First-principles data

We ran r²SCAN on r²SCAN+rVV10 geometries on a surface Al atom (bonded to 9 Al, and to F of the adsorbate; 0.2 Å above the adsorbate-free surface's top heavy atom) beside intact adsorbed WF6 on clean (111) surface of aluminum (at a coverage of 0.91/nm²) (remark: partly dissociated, with a bond stretched by over 18%; at best metastable, as a reacted form is lower) and found that its Bader charge of Al (ground state) is 0.65 e and its Bader charge of Al (with the core hole, counting its charge) is -0.62 e. When the gas-phase ligand exchange Ti(CH3)Cl3 + Al(N(CH3)2)3 → Ti(N(CH3)2)Cl3 + Al(N(CH3)2)2(CH3) is calculated with ωB97X-D3(BJ), the activation entropy at 298 K and 1 bar (from separated reactants, singlet path) is -223.4 J/(mol K) and the zero-point contribution to the activation enthalpy (from separated reactants, singlet path) is 12.2 kJ/mol. When the reaction ZnEt2 → ZnEt* + Et* (dissociative adsorption) on clean monoclinic ZrO2(-111) (cell area 1.33 nm²) is calculated with r²SCAN+rVV10 (remark: charges from the smooth valence density), the total Bader charge of the atoms that came from the gas (with the products adsorbed) is 0.11 e. We ran r²SCAN on r²SCAN+rVV10 geometries on the reaction As-As + HCl → As-Cl + H-As of one molecule with one As-As bond in glassy As2Se3 (d(As–As) = 2.5 Å for a single typical bond, attacked As: 2 Se, 1 As, leaving As: 2 Se, 1 As, at 89/101° to the bond) (remark: barely checked against measurements; a learned potential made the glass; probably about 0.2 eV too low, to judge by coupled cluster on molecules; the highest of 2 saddles) and found that its transition-state energy (relative to the free gas and the empty glass) is 1.36 eV and its activation barrier (from the molecule's lowest state beside the bond) is 0.88 eV. We ran HSE06 on r²SCAN geometries on an O atom (bonded to 1 Ga and 2 Zn at 1.81 to 1.95 Å) in amorphous gallium-zinc oxide (2:1 Ga:Zn) (pristine, quenched model 7) (remark: such values missed their lab check; a learned potential made the glass; the sign means little, as η is near 1) and found that its quadrupole coupling C_Q of ¹⁷O is -4.03 MHz. When substitutional S on the Zn site at a perfect screw dislocation in cubic zinc(II) sulfide in F-43m, cubic (Burgers vector 1/2⟨110⟩, line along ⟨110⟩, core structure: shuffle set, in the middle of a six-membered ring, one defect per 15.2 Å of line) is calculated with dielectric-dependent r²SCAN hybrid on r²SCAN geometries (remark: the same calculation in r2SCAN missed its lab check in Si; the core shifts or is rebuilt, so it depends on the defects' spacing), the binding energy to the dislocation (positive if they attract, Fermi level at mid-gap, charge -2 at the core and 0 in the bulk) is 2.45 eV. We ran r2SCAN on a Zn atom (bonded to 4 O; to 3 O without the defect; 3.34 Å from the defect) at an O vacancy (charge +2; the missing O was bonded to 4 Zn; nearest metals Zn at 2.3 Å, Zn at 2.4 Å, Zn at 2.4 Å, Zn at 3.3 Å and Zn at 3.4 Å) in non-crystalline InGaZnO4 (remark: not checked against measurements; a learned potential made the glass; without the cell's charged background, about 0.2 eV higher per unit of positive charge; with the core hole its sign may differ) and found that its initial-state Zn 1s binding-energy shift (relative to its element's mean in the defect-free film) is 0.98 eV and its initial-state Zn 1s binding-energy shift (relative to the same atom without the defect) is 0.17 eV. When the surface reaction HCHO_ads → HCO_ads + H_ads on Ru(0001) with 9.8 × 10¹⁴ cm⁻² of preadsorbed CO (supercell area of 1.02 nm²) is calculated with rev-vdW-DF2 (remark: this method missed its lab check on clean surfaces' barriers), the activation barrier from the adsorbed reactant is 0.36 eV, the reverse activation barrier from the separately adsorbed products is 0.76 eV and the energy of the transition state less that on the clean surface, both relative to the gas is 0.49 eV. When the dissociation of aqueous [B(C3H3O4)(OH)2(H2O)] into [B(C3H2O4)(OH)2]⁻, H⁺ and H2O (ligand, in any protonation state: malonate) is calculated with ωB97M-V/C-PCM//B3LYP-D4 with no outer waters and a literature proton hydration energy (remark: the same calculation in ωB97M-V/SMD missed its lab check), the pKa at 25 °C is -7.9. When F on the O site adjacent to N on the O site (FO–NO) in hafnon (hafnium orthosilicate) (charge -1, spin 1/2, about Cs symmetry, nucleus: O with 1 Si at 1.65 Å and 2 Hf at 2.08 to 2.25 Å, 1.65 Å from the atom with the most spin, mean of 2 alike) is calculated with r²SCAN on HSE06 geometries (remark: this charge is never the stable one; in a test radical the isotropic part was over 25% off the all-electron value), the isotropic ¹⁷O hyperfine coupling a is -35.5 MHz and the axial ¹⁷O hyperfine coupling b (A∥ = a + 2b) is -6.98 MHz. We ran RPBE on r²SCAN geometries on Ge on the Nb site (GeNb) in hexagonal niobium mononitride in P-6m2, hexagonal (Δμ_i ≤ 0 and vacancy E_f ≥ 0 as the only bounds on the rich limits, no limits from other compounds) (remark: not checked against measurements) and found that its solution energy (Nb-rich, Ge from bulk Ge) is 4.30 eV and its solution energy (N-rich, Ge from bulk Ge) is 2.39 eV. We ran binary-encounter-Bethe (BEB) theory on G0W0 levels//ωB97X-D3(BJ) on gaseous BH(OMe) (name: hydrido(methoxo)boron) (remark: not checked against measurements) and found that its electron-impact ionization rate coefficient (Maxwellian electrons, kT = 2 eV) is 2.6e-16 m³/s, its electron-impact ionization rate coefficient (Maxwellian electrons, kT = 3 eV) is 1.6e-15 m³/s, its electron-impact ionization rate coefficient (Maxwellian electrons, kT = 5 eV) is 9.3e-15 m³/s and its electron-impact ionization rate coefficient (Maxwellian electrons, kT = 10 eV) is 4.7e-14 m³/s. We ran r2SCAN on an O atom (neighbours In at 2.09 Å (which has 6 O), In at 2.18 Å (5 O), In at 2.23 Å (6 O); 3.17 Å from the defect) at an O vacancy holding one H (charge -1; as H on metal; the missing O was bonded to 2 In and 1 Ga; nearest metals Ga at 1.9 Å, In at 2.3 Å, In at 2.5 Å, In at 3.6 Å and Ga at 3.7 Å) in amorphous indium-gallium oxide (1:1 In:Ga) (remark: not checked against measurements; a learned potential made the glass; it may ionize in a larger cell; metals trap two of the electrons, and in HSE06 such forms are almost never as stable as charge +1; without the cell's charged background, about 0.2 eV higher per unit of positive charge; with the core hole its sign may differ) and found that its initial-state O 1s binding-energy shift (relative to its element's mean in the defect-free film) is -0.95 eV and its initial-state O 1s binding-energy shift (relative to the same atom without the defect) is -0.67 eV. We ran HSE06-D3(BJ)//r²SCAN+rVV10 on the reaction O-SiH2(NEt2)* + N2H4 → O-SiH2(NHNH2)* + HNEt2 (co-reactant's ligand exchange; following O-H* + SiH2(NEt2)2 → O-SiH2(NEt2)* + HNEt2; the grafted Si is bonded to one O of the surface) on α-cristobalite SiO2(101) with 4.9 single silanols per nm² (1.63 nm² cell) (remark: not checked against measurements) and found that its adsorption energy before reaction (negative if bound) is -0.88 eV, its reaction energy (from the separated reactants to the separated products) is 0.11 eV and its reaction energy (from the separated reactants to the separated products, at the best site found) is -0.17 eV. We ran r2SCAN on Mo_i in amorphous ZnSnO3 (q = +5, cell-to-cell mean) (remark: not checked against measurements; a learned potential made the glass; charge or spin leaves the guest in some cells; a saddle is unconfirmed; a lower path may be missing) and found that its barrier to migrate 10 Å from its lowest site is 7.82 eV. We ran r²SCAN+rVV10 on an antipolar o-Hf0.5Zr0.5O2 (001) film (Pbca, freestanding, 6 cation layers thick) (10.0 × 5.2 × 5.1 Å cell setting, Hf/Zr ordered in alternate layers, 2 O removed per 53 Å² of each surface and 2 F added per atom removed) (remark: not checked against measurements) and found that its effective coordination number in cation layer 1 (counted from the surface, mean of both faces) is 5.5, its effective coordination number in cation layer 2 (counted from the surface, mean of both faces) is 6.8 and its effective coordination number in cation layer 3 (counted from the surface, mean of both faces) is 6.8.